Formula; Symmetry; Method; Bulk modulus B [GPa]
ZrTaC2; P63/mmc; r2SCAN; 280